With r²SCAN+rVV10, we obtain for RuCpEt(CO)2 adsorbed on bare θ-TaN(0001), ending in Ta (molecular adsorption, coverage 1.12 nm⁻²) (remark: the surface is metastable, as it has a lower form; at best metastable, as a reacted form is lower in r2SCAN+rVV10) a shortest bond from adsorbate Ru to surface Ta of 2.76 Å, a shortest bond from adsorbate C to surface Ta of 2.06 Å, a shortest bond from adsorbate O to surface Ta of 2.08 Å, a shortest bond from adsorbate H to surface Ta of 2.00 Å, a largest change in Ru-C bond length on adsorption of 0.320 Å and a largest change in C-O bond length on adsorption of 0.286 Å.